formula & space group & case & method & remark & result \\
\hline
monoclinic HfO2 & P21/c & Pd on Hf's site, charge -1, spin 1/2, about C1 symmetry, nucleus: O with 1 Pd at 1.97 Å and 2 Hf at 2.05 to 2.07 Å, 1.97 Å from the atom with the most spin & r2SCAN on HSE06 geometries & in a test radical the isotropic part was over 25% off the all-electron value & isotropic ¹⁷O hyperfine coupling a -10.6 MHz; axial ¹⁷O hyperfine coupling b (A∥ = a + 2b) -2.91 MHz \\
sapphire (aluminum oxide) & - & Cu_i–La_Al center, charge +3, spin 1, about C1 symmetry, nucleus: O with 1 Cu at 1.87 Å, 3 Al at 1.89 to 2.11 Å and 1 La at 2.53 Å, 1.87 Å from the atom with the most spin & DD-PBE0 on HSE06 geometries & - & isotropic ¹⁷O hyperfine coupling a -20.2 MHz; axial ¹⁷O hyperfine coupling b (A∥ = a + 2b) -17.4 MHz; quadrupole coupling eQVzz/h of ¹⁷O -3.92 MHz; net spin on the atom (in its Voronoi cell) 0.185 electrons \\
monoclinic zirconium dioxide & - & Ag_Zr center, charge +2, spin 1/2, about C1 symmetry, nucleus: O with 3 Zr at 2.07 to 2.13 Å, 2.67 Å from the atom with the most spin & r2SCAN on HSE06 geometries & a lower, rearranged state exists; in a test radical the isotropic part was over 25% off the all-electron value & isotropic ¹⁷O hyperfine coupling a -12.6 MHz; axial ¹⁷O hyperfine coupling b (A∥ = a + 2b) -13.9 MHz \\